Simulation summary

[PBE+D3(BJ)] NbSnS2Se2 (space group Pm, No. 6): volume = 23 Å³ per atom